Simulation summary

compound & system & functional & remark & result \\
\hline
unsupported 6-cation-layer HfO₂ (010) slab cleaved from the monoclinic P21/c phase & 2×1 cell, bare & HSE06 on r2SCAN+rVV10 geometries & not checked against measurements; the k-mesh can miss a band edge & bulk-referenced electron affinity (average of the two surfaces) 3.37 eV \\
free-standing Hf₀.₅Zr₀.₅O₂ slab (parent phase: polar orthorhombic Pca21, orientation: (011), cation layers: 8) & polar axis c, Hf and Zr in alternate planes, 1×2 cell, with 1 × (O²⁻ added on the positive face and O²⁻ taken off on the negative face) per 75 Å² cell & one-shot HSE06 on r2SCAN+rVV10 orbitals and geometries & not checked against measurements; the k-mesh can miss a band edge & χ (bulk CBM, P⁺ surface) 1.33 eV; electron affinity of the P− face measured from the bulk EC 1.50 eV \\
vacuum-separated ZrO₂ (001) slab containing 6 cation planes and constructed from the tetragonal structure (space group P42/nmc) & indexed on a 3.6 × 3.6 × 5.2 Å cell, with 1 × (O replaced by 2 Cl) on each face per 26 Å² cell & one-shot HSE06 on r2SCAN+rVV10 orbitals and geometries & not checked against measurements; it may have no barrier to the lower form; only metastable; the k-mesh can miss a band edge & bulk-referenced electron affinity (average of the two surfaces) 4.34 eV \\